r2SCAN+D3(BJ) gives a sheet of ZrSnSSe3 [Pm] (2 layers) (remark: doubtful) an ionization potential of 6.31 eV. HSE12 gives a neutral Fe vacancy in LaFeO3 [Imma] (40-atom cell) (remark: doubtful: the run may have ended in a false, metastable or unconverged electronic or spin state) a net spin moment of the cell of 28 μB and a largest spin moment on one atom of 4.136 μB. r2SCAN predicts that a (010)-oriented TaRu3Co2Al4 surface [Amm2] (6.3 Å thin film) (remark: doubtful) has a net moment of 0.16 μB per atom. As measured, HfO2 (monoclinic, P21/c) has a band gap of 5.7 eV. HSE06@PBE predicts that rutile HfO2 [P42/mnm] has a calculated band gap of 5.82 eV.